RbKPdBr3Cl (Pm, monoclinic) / PBEsol / volume per atom: 33.4 Å³/atom
scandium indium aluminum nitride (ScIn3AlN5) (R3m, rhombohedral) / HSE06 / volume per atom: 14.2 Å³/atom
Ni9GaGe2 (P-3m1) / HISS (remark: doubtful) / volume per atom: 11.2 Å³/atom
Be2SSe (P-4m2, tetragonal), -1% (100) biaxial strain / PBEsol / volume per atom: 15.4 Å³/atom
Hf2TiRu3Fe3Ge3 (Imm2, orthorhombic) / SCAN+rVV10 (remark: doubtful: it includes the strain energy of another functional's geometry) / formation energy: -0.59 eV/atom
Al6As5Sb (P-4m2) / LDA (remark: doubtful) / CBM effective mass: 0.28 mₑ
ruthenium oxide (RuO2) (P42/mnm, tetragonal) / r²SCAN+SOC / DOS near EF (about ±0.2 eV): 0.508 states/eV per atom
tungsten germanide (WGe2) (I4/mmm, tetragonal), ε_[110] = +1%, uniaxial / SCAN / DOS near EF (about ±0.2 eV): 0.172 states/eV per atom / ⟨vF⟩: 4.745 10⁵ m/s